{"formula": "TaNbSb2", "sg": "Imm2", "case": "(100) surface, 3.7 Å film", "xc": "DFT-LDA", "density of states at the Fermi energy [states/eV per atom]": 1.444}
{"formula": "La3PTe2 (110) surface", "sg": "I4/mmm", "case": "9.5 Å slab", "xc": "GGA-PBEsol", "remark": "doubtful", "density of states at the Fermi energy [states/eV per atom]": 0.373}
{"formula": "InBP2", "sg": "R3m", "xc": "GGA-PBE", "density of states at the Fermi energy [states/eV per atom]": 0.062}
{"formula": "NiCu (001) surface", "sg": "P4/nmm", "case": "21.1 Å slab", "xc": "GGA-PBE", "density of states at the Fermi energy [states/eV per atom]": 1.296, "spin polarization near the Fermi level [%]": -67.81, "largest local magnetic moment (spin contribution) [Bohr magnetons]": 0.453}
{"formula": "TaSi2", "case": "(001) slab, ~8 Å thick, outermost Si replaced by Ge", "xc": "PBE+SOC", "density of states at the Fermi energy [states/eV per atom]": 0.610}
{"formula": "PdAg2 (001) surface", "sg": "Immm", "case": "13.0 Å slab", "xc": "GGA-PBEsol", "density of states at the Fermi energy [states/eV per atom]": 0.357}
{"formula": "TiWO4 (001) surface", "sg": "P-42_1m", "case": "11.6 Å slab", "xc": "GGA-PBE", "density of states at the Fermi energy [states/eV per atom]": 0.514}
{"formula": "Ag (110) surface", "case": "7.2 Å slab", "xc": "GGA-PBEsol", "density of states at the Fermi energy [states/eV per atom]": 0.264}
{"formula": "LuZrAu4 (100) surface", "sg": "C2/m", "case": "4.4 Å slab", "xc": "r2SCAN meta-GGA", "density of states at the Fermi energy [states/eV per atom]": 0.798}
{"formula": "SbGaSe2Te", "sg": "R3m", "xc": "GGA-PBE", "density of states at the Fermi energy [states/eV per atom]": 0.147}
{"formula": "orthorhombic PdSi", "xc": "revPBE", "density of states at the Fermi energy [states/eV per atom]": 0.230}
{"formula": "ordered Ga0.125Al0.875", "sg": "R-3m", "xc": "r²SCAN+D3(BJ)-ATM", "density of states at the Fermi energy [states/eV per atom]": 0.382}
{"formula": "TiCrSe2", "sg": "P-3m1", "case": "(11-20) surface, 3.6 Å film", "xc": "GGA-PBE", "density of states at the Fermi energy [states/eV per atom]": 0.599, "spin polarization near the Fermi level [%]": -40.75, "largest local magnetic moment (spin contribution) [Bohr magnetons]": 3.602}
{"formula": "VCoCu (010) surface", "sg": "Imm2", "case": "10.5 Å slab", "xc": "GGA-PBEsol", "density of states at the Fermi energy [states/eV per atom]": 1.130}
{"formula": "TaMoCN", "sg": "P3m1", "case": "(11-20) surface, 4.4 Å film", "xc": "revPBE", "remark": "doubtful", "density of states at the Fermi energy [states/eV per atom]": 0.377}
{"formula": "WVS4", "sg": "Pmmn", "case": "two-dimensional crystal, number of layers: 2", "xc": "PBE+SOC", "density of states at the Fermi energy [states/eV per atom]": 0.491}